optB88-vdW//rev-vdW-DF2 run on TaCl5 adsorbed on the Si-terminated TaSi2(10-12) surface precovered with 11.8 Si atoms/nm², 1.53 nm² surface supercell (remark: the same calculation in rev-vdW-DF2 missed its lab check on clean surfaces; a ligand has nearly left the adsorbed molecule; the clean surface was searched harder than the layer) finished: change in E_ads with respect to the pristine surface (positive = less strongly bound) = 0.31 eV
optB88-vdW//rev-vdW-DF2 run on CH3 adsorbed at Co/Si-terminated CoSi(100) with 1.3 nm⁻² of pre-adsorbed iPr-amd, 1.56 nm² cell, iPr-amd: N,N'-diisopropylacetamidinate (remark: the same calculation in rev-vdW-DF2 missed its lab check on clean surfaces; the clean surface's cell may differ in width) finished: change in E_ads with respect to the pristine surface (positive = less strongly bound) = 0.12 eV